Cs3RbCd2Br8 (space group #164) was studied in HSE06, where its calculated lowest direct bandgap equals 4.68 eV, its calculated band-gap energy (incl. SOC) equals 4.51 eV and its calculated lowest direct bandgap including spin-orbit interaction equals 4.51 eV.
Within HSE06, LiPbAuSe2 (space group #13) is found to have a calculated lowest direct bandgap of 1.85 eV, a calculated band-gap energy (incl. SOC) of 0.72 eV and a calculated lowest direct bandgap including spin-orbit interaction of 1.61 eV.